Simulation summary

tetragonal BaAg2O2 (barium silver oxide) in I41/amd by SevenNet-0 (machine-learned potential) => cell volume per atom 19 Å³/atom
hexagonal Hf-Ti-Pd-Al compound HfTiPd4Al2 in P-6m2 by r2SCAN+D3(BJ) => cell volume per atom 16 Å³/atom
monoclinic Ba2AlSiP in P21/m by DFT (r2SCAN) => cell volume per atom 33 Å³/atom
rhombohedral Sc8Si4TeSe3 in R-3m by PET-OMat-S (machine-learned potential) => cell volume per atom 21 Å³/atom